Computed values

formula, space group, system, functional, remark, substitution energy [eV]
Ba₂TiSnO₆, Pmm2, "arsenic-for-oxygen substitution (site 1 of 5), 1 in 24", DFT-HSE06, -, 8.06
Sr₃Al₂As₄, C2/c, "cadmium-for-aluminum substitution, 1 in 8", DFT (LDA), doubtful: it includes the strain energy of another functional's geometry, 1.38
Hf₃Ti₂Se₁₀, P3̄m1, "chlorine-for-selenium substitution (site 3 of 5), 1 in 30", r2SCAN+D3(BJ), -, -0.52
CdHg₃SeTe₃, Amm2, "copper-for-mercury substitution (next to 1 Se and 3 Te), 1 in 12", DFT-HSE06, doubtful: it includes the strain energy of another functional's geometry, 0.62
y-Y₂Si₂O₇, -, "lutetium-for-yttrium substitution, 1 in 8", DFT-r2SCAN, -, 0.25
La2Cu2O5, Pbam, "Hf substituting for Cu, 1 in 8", DFT-PBEsol, -, -6.27
MgCN2, P63/mmc, "Sb substituting for Mg, 1 in 18", DFT-PBEsol, -, 6.03
CdSiP₂, I4̄2d, "beryllium-for-cadmium substitution, 1 in 8", DFT-PBEsol, -, -0.02
Sc3InC, R-3m, "P substituting for C, 1 in 7", OFR2, doubtful: it includes the strain energy of another functional's geometry, -0.11
BaLaCuS₃, Pnma, "cadmium-for-copper substitution, 1 in 8", DFT-r2SCAN, -, 1.08
Pt₇AlGe₂, I4/mmm, "antimony-for-germanium substitution, 1 in 6", DFT-PBEsol, -, 0.58
Pt₂SnSi₂, P6₃/mmc, "gallium-for-tin substitution, 1 in 8", BEEF-vdW, -, -0.25
Hf₂MoPt, Fm3̄m, "silver-for-platinum substitution, 1 in 8", optB86b-vdW, doubtful: it includes the strain energy of another functional's geometry, 2.50
Cu₂HgSiSe₂Te₂, Fmm2, "gallium-for-mercury substitution, 1 in 4", r2SCAN+SOC, doubtful: it includes the strain energy of another functional's geometry, 0.22
MnCN2, R-3m, "Ge substituting for N, 1 in 16", r2SCAN+rVV10, -, 4.96
ZrTaCSn, P3̄m1, "oxygen-for-carbon substitution (next to 6 Zr), 1 in 8", DFT-r2SCAN, -, -2.66